HgS2SeZn2 (R3m), neutral sulfur interstitial (S_{i}), 24-atom cell by DFT-LDA => calculated widest gap near the Fermi level 0.460 eV, calculated gap between filled and empty levels 0.000 eV
AgGa2In (P4/mmm), gold-for-silver substitution (Au_{Ag}), 1 in 8 by DFT (PBEsol) => substitution energy -0.39 eV